## GeSe2 in I-42d, +1.5% uniaxial strain along [001]
GGA-PBE results
mean transverse strain: -0.811 %

## Hg2STe in P3m1, -1% uniaxial strain along [0001]
GGA-PBEsol results
remark: without LO-TO splitting
top optical phonon: 242 cm⁻¹